Calculated properties

hydroxylated (-111) surface of monoclinic HfO2 with 2.3 terminal and 2.3 bridging OH groups per nm², adsorbed product of the step O-H* + TiCl4 → O-TiCl3* + HCl, coverage 0.76 per nm² by r2SCAN on r2SCAN+rVV10 geometries (remark: the product may have lower forms) → ΔE_vac (adsorbate-covered minus adsorbate-free surface) 0.77 eV
bare ruthenium(0001), reaction Hf(MeCp)2Me(OMe) → C14H19HfO* + H* (by C-H scission; Hf(MeCp)2Me(OMe) = methoxo(methyl)bis(methylcyclopentadienyl)hafnium) at a full inhibitor layer of ethanol (bound by EtOH → C2H5O* + ½ H2; 5.7 per nm²), less one molecule per cell,, 1.57 nm² cell, gas at 10 Pa by transition-state theory on optB88-vdW//r2SCAN+rVV10 (remark: not checked against measurements; an unconfirmed saddle; the inhibitors move aside, over an unknown barrier; with estimated vibrations) → Arrhenius activation energy of the reaction from the adsorbed state at 250 °C 0.72 eV, log10 of the rate constant from the adsorbed state in s⁻¹ at 250 °C 3.5, log10 of the rate constant of the reverse reaction in s⁻¹ at 250 °C 8.4, log10 of the reaction probability per surface collision at 250 °C -8.2
the reaction WBr5* + Si* → WBr4* + SiBr* on W(110) by optB88-vdW//rev-vdW-DF2 (remark: this method puts whole depositions too far uphill) → reaction energy with each species adsorbed separately -0.28 eV
Bi-substituted polar orthorhombic Hf0.5Zr0.5O2 with Bi on 18.8% of cation sites and 4.69% of the O sites vacant to compensate it, stress-free, one quasi-random Hf13Zr13Bi6O61 cell, single domain, axis 1 the long one and 3 along the polarization as counted from fluorite by r2SCAN (remark: not checked against measurements) → stiffness coefficient C44 61 GPa, stiffness coefficient C55 56 GPa, stiffness coefficient C66 61 GPa